Calculated properties

r²SCAN with HSE06's shift run on melt-quenched amorphous zinc silicon tungsten oxide (Si/(Zn+Si+W) = 0.28, W/(Zn+Si+W) = 0.2) (remark: a learned potential made the glass) finished: theoretical optical band gap (Tauc) = 4.38 eV, index of refraction (n) for 633 nm light = 1.814
r²SCAN with HSE06's shift run on melt-quenched amorphous B₀.₃₄₅C₀.₃₆₄N₀.₂₉₁:H (45 at.% H, mass density 1.889 g cm⁻³) (remark: a learned potential made the glass; this method failed a lab check: refractive index) finished: index of refraction (n) for 633 nm light = 1.997
r²SCAN+rVV10 run on amorphous Si50La39Zr11 oxynitride with 20% N (remark: a learned potential made the glass) finished: mass density ρ_m = 4.667 g/cm3, Young's modulus = 92.5 GPa, average number of nearest neighbors per cation = 5.50, average bond length = 2.174 Å, ΔE_f = -2.99 eV/atom
a learned potential run on melt-quenched amorphous magnesium aluminum tantalum oxide (Al/(Mg+Al+Ta) = 0.35, Ta/(Mg+Al+Ta) = 0.17) finished: ρ_mass = 4.297 g/cm3, atomic number density ρ_0 = 84.17 atoms/nm³, coordination number averaged over all cations = 4.895
r²SCAN+rVV10 run on amorphous Si86B14 oxide (remark: a learned potential made the glass) finished: mass density ρ_m = 2.174 g/cm3, Young's modulus = 59.0 GPa, average number of nearest neighbors per cation = 3.86, average bond length = 1.594 Å, ΔE_f = -2.92 eV/atom
r²SCAN with HSE06's shift run on melt-quenched amorphous As-Te-Ge (32 at.% Te and 20 at.% Ge, balance As) (remark: a learned potential made the glass) finished: index of refraction (n) for 1550 nm light = 4.223
r²SCAN run on amorphous Ta45Si35La20 oxynitride with 40% N (remark: a learned potential made the glass) finished: theoretical band gap including tail states = 2.68 eV
r²SCAN+rVV10 run on amorphous Si74Ba20Zr6 oxide (remark: a learned potential made the glass) finished: mass density ρ_m = 3.215 g/cm3, Young's modulus = 57.4 GPa, average number of nearest neighbors per cation = 4.76, average bond length = 2.031 Å, ΔE_f = -3.10 eV/atom
a learned potential run on melt-quenched amorphous S-Ge-Ga-As (34 at.% Ge, 15 at.% Ga and 11 at.% As, balance S) finished: ρ_mass = 3.896 g/cm3, atomic number density ρ_0 = 41.73 atoms/nm³, ⟨r⟩ = 3.223
r²SCAN run on melt-quenched amorphous Se-S-As (44 at.% S and 5 at.% As, balance Se) (remark: a learned potential made the glass) finished: ε(0) = 6.34
r²SCAN with HSE06's shift run on melt-quenched amorphous Ge₄Te₅Se (remark: a learned potential made the glass; this method failed a lab check: Tauc gap, between like materials) finished: theoretical optical band gap (Tauc) = 0.468 eV
r²SCAN run on a-Co-Fe-B-Ta (31 at.% Fe, 20 at.% B and 12 at.% Ta, balance Co) (remark: a learned potential made the glass) finished: mass density ρ_m = 9.626 g/cm3, ⟨CN⟩ = 12.1, average bond length = 2.496 Å, ΔE_f = -0.0231 eV/atom
r²SCAN with HSE06's shift run on melt-quenched amorphous As-Te-Sn (35 at.% Te and 15 at.% Sn, balance As) (remark: a learned potential made the glass; this method failed a lab check: Tauc gap, between like materials) finished: theoretical optical band gap (Tauc) = 0.457 eV
HSE run on melt-quenched amorphous silicon aluminum lanthanum strontium oxide (Al/(Si+Al+La+Sr) = 0.24, La/(Si+Al+La+Sr) = 0.22, Sr/(Si+Al+La+Sr) = 0.05) (remark: a learned potential made the glass) finished: theoretical band gap including tail states = 5.72 eV
r²SCAN run on melt-quenched amorphous SiBON (28.8 at.% Si, 9.1 at.% B, 43.4 at.% O and 18.6 at.% N) (remark: a learned potential made the glass) finished: ε(0) = 4.79
r²SCAN with HSE06's shift run on amorphous H46B35N14Si5 at 1.932 g/cm³ (remark: a learned potential made the glass; this method failed a lab check: refractive index) finished: index of refraction (n) for 633 nm light = 2.281